bare Cu(111), surface Cu atom (bonded to 9 Cu, and to Cl of the adsorbate; 0.1 Å above the adsorbate-free surface's top heavy atom; one of 3 alike) beside the adsorbed product of the step HfCl4 → HfCl3* + Cl*, coverage 1.14 per nm² by PBEsol ΔSCF on r2SCAN+rVV10 geometries (remark: its lab check passed, but had no case like this; the product may have lower forms) -> binding energy E_b of the copper 2p3/2 level with respect to the Fermi energy after calibration to one experimental line 932.56 eV, Cu 2p3/2 BE shift from the substrate signal -0.25 eV